Calculated properties

TaB [Cmcm, orthorhombic]; a learned potential, harmonic, on a structure that the potential relaxed and DFT didn't; wavenumber of the lowest-lying q = 0 optical phonon computed with an ML potential (negative for an unstable mode): 168 1/cm; ω_max(Γ) (MLIP, no LO-TO splitting): 604 1/cm; minimum phonon frequency over cell-doubling q-points with a machine-learned interatomic potential (negative values denote imaginary frequencies): 127 1/cm; MLIP minimum phonon frequency ω_min (negative if imaginary, otherwise 0): 0 1/cm; phonon ω_max (MLIP): 673 1/cm; first moment of the normalised phonon DOS from a machine-learned potential: 373 1/cm
Ba4Au3Ge20 [Pm-3n, cubic], element: Ba; a learned potential, harmonic, on a structure that the potential relaxed and DFT didn't; wavenumber of the lowest-lying q = 0 optical phonon computed with an ML potential (negative for an unstable mode): 36 1/cm; ω_max(Γ) (MLIP, no LO-TO splitting): 252 1/cm; minimum phonon frequency over cell-doubling q-points with a machine-learned interatomic potential (negative values denote imaginary frequencies): 31 1/cm; MLIP minimum phonon frequency ω_min (negative if imaginary, otherwise 0): 0 1/cm; phonon ω_max (MLIP): 252 1/cm; first moment of the normalised phonon DOS from a machine-learned potential: 146 1/cm
CoSnNb2O8 [C2/m, monoclinic]; a learned potential, harmonic, on a structure that the potential relaxed and DFT didn't; wavenumber of the lowest-lying q = 0 optical phonon computed with an ML potential (negative for an unstable mode): 71 1/cm; ω_max(Γ) (MLIP, no LO-TO splitting): 828 1/cm; minimum phonon frequency over cell-doubling q-points with a machine-learned interatomic potential (negative values denote imaginary frequencies): 52 1/cm; MLIP minimum phonon frequency ω_min (negative if imaginary, otherwise 0): 0 1/cm; phonon ω_max (MLIP): 852 1/cm; first moment of the normalised phonon DOS from a machine-learned potential: 379 1/cm
MgWO4 [P-1, triclinic]; a learned potential, harmonic, on a structure that the potential relaxed and DFT didn't; wavenumber of the lowest-lying q = 0 optical phonon computed with an ML potential (negative for an unstable mode): 88 1/cm; ω_max(Γ) (MLIP, no LO-TO splitting): 976 1/cm; minimum phonon frequency over cell-doubling q-points with a machine-learned interatomic potential (negative values denote imaginary frequencies): 47 1/cm; MLIP minimum phonon frequency ω_min (negative if imaginary, otherwise 0): 0 1/cm; phonon ω_max (MLIP): 1054 1/cm; first moment of the normalised phonon DOS from a machine-learned potential: 411 1/cm; vs expt.: MgWO4 (wolframite, P2/c): highest zone-centre phonon = 916.8 cm⁻¹ (highest Raman-active mode (Ag); infrared modes not listed, Raman spectroscopy)
chalcopyrite CaGeN2; a learned potential, harmonic, on a structure that the potential relaxed and DFT didn't; wavenumber of the lowest-lying q = 0 optical phonon computed with an ML potential (negative for an unstable mode): 144 1/cm; ω_max(Γ) (MLIP, no LO-TO splitting): 802 1/cm; minimum phonon frequency over cell-doubling q-points with a machine-learned interatomic potential (negative values denote imaginary frequencies): -45 1/cm; MLIP minimum phonon frequency ω_min (negative if imaginary, otherwise 0): -45 1/cm; phonon ω_max (MLIP): 869 1/cm
Ga2MoO6 [P4_2/mnm, tetragonal]; a learned potential, harmonic, on a structure that the potential relaxed and DFT didn't; wavenumber of the lowest-lying q = 0 optical phonon computed with an ML potential (negative for an unstable mode): -59 1/cm; ω_max(Γ) (MLIP, no LO-TO splitting): 859 1/cm; minimum phonon frequency over cell-doubling q-points with a machine-learned interatomic potential (negative values denote imaginary frequencies): -70 1/cm; MLIP minimum phonon frequency ω_min (negative if imaginary, otherwise 0): -70 1/cm; phonon ω_max (MLIP): 859 1/cm
La2Gd2Cu2TiO10 [P2_1/c, monoclinic]; a learned potential, harmonic, on a structure that the potential relaxed and DFT didn't; wavenumber of the lowest-lying q = 0 optical phonon computed with an ML potential (negative for an unstable mode): -49 1/cm; ω_max(Γ) (MLIP, no LO-TO splitting): 774 1/cm; minimum phonon frequency over cell-doubling q-points with a machine-learned interatomic potential (negative values denote imaginary frequencies): -48 1/cm; MLIP minimum phonon frequency ω_min (negative if imaginary, otherwise 0): -49 1/cm; phonon ω_max (MLIP): 775 1/cm
LiCa3Ni4H12 [Im-3m, cubic], element: Li; a learned potential, harmonic, on a structure that the potential relaxed and DFT didn't; wavenumber of the lowest-lying q = 0 optical phonon computed with an ML potential (negative for an unstable mode): 140 1/cm; ω_max(Γ) (MLIP, no LO-TO splitting): 1328 1/cm; minimum phonon frequency over cell-doubling q-points with a machine-learned interatomic potential (negative values denote imaginary frequencies): 112 1/cm; MLIP minimum phonon frequency ω_min (negative if imaginary, otherwise 0): 0 1/cm; phonon ω_max (MLIP): 1418 1/cm; first moment of the normalised phonon DOS from a machine-learned potential: 672 1/cm